Calculated properties

HSE06@PBE predicts that cubic diberyllium carbide [Fm-3m, No. 225] ((110) plane strained biaxially by +2.4%) has a theoretical energy gap of 1.74 eV.
LDA predicts that Li2NbBiO6 [R3] has an enthalpy of formation of -2.17 eV atom⁻¹.
PET-MAD-S 1.6 (machine-learned potential) gives monoclinic ordered Sn0.25Ge0.375Si0.375 [Cm, No. 8] (+1.2% uniaxial deformation along [100]) an average volume per atom of 24.8 Å^3/atom.
PBE predicts that orthorhombic CsGeClI2 [Pmmm, No. 47] has an average volume per atom of 39.1 Å^3/atom.